Simulation summary

* hexagonal Zr₂N₂Se (#194): DFT (r2SCAN) formation energy -1.89 eV/atom
* half-Heusler ScAuSn (F-43m): r2SCAN with spin-orbit coupling band gap with spin-orbit coupling in r2SCAN 0.09 eV